Simulation summary

[HSE06] HfPd2Au in Fmmm: computed band gap = 0.00 eV
[PBEsol] InZnAgTa in P4mm, tetragonal: single-crystal elastic constant C13 = 109.3 GPa, single-crystal elastic constant C33 = 153.3 GPa, single-crystal elastic constant C44 = 60.34 GPa, Hill-averaged Poisson ratio = 0.340, isotropic aggregate V_P = 4.109 km/s, transverse sound velocity v_t of the polycrystalline aggregate = 2.023 km/s
[r2SCAN] ordered Ta2.5Nb0.5C2 in P4/m, tetragonal, at 1.5 GPa: relative change in volume ΔV/V_0 = -0.507 %
[MACE-MPA-0 (machine-learned potential)] GaScCu2S4 in I-4, tetragonal (remark: without LO-TO splitting): ω_max(Γ) = 333 cm^-1